First-principles data

Crystal  Symmetry  Case  Theory  Remark  Principal ¹¹⁵In hyperfine coupling constant of smallest magnitude [MHz]  Principal ¹¹⁵In hyperfine coupling constant of intermediate magnitude [MHz]  Largest-magnitude principal component of the indium-115 hyperfine interaction [MHz]
InGaZnO4  #10  gallium–oxygen divacancy (V_Ga–V_O), Ga and Zn ordered in rows, charge 0, spin 1/2, on the O site with 2 Ga and 2 Zn at a mean 1.99 Å, about C1 symmetry, nucleus: In with 6 O at 2.10 to 2.26 Å, 4.75 Å from the atom with the most spin  HSE06 hybrid DFT  the isotropic part lacks core polarization  -12.1  -13.4  -13.5
cubic In2O3  -  Ni substituting for In (Ni_In), charge 0, spin 1/2, on the In site with 6 O at a mean 2.18 Å, about Ci symmetry, nucleus: In with 6 O at 2.13 to 2.24 Å, 3.27 Å from the atom with the most spin, mean of 2 alike  HSE06 hybrid DFT  the isotropic part lacks core polarization  10.8  11.1  12.4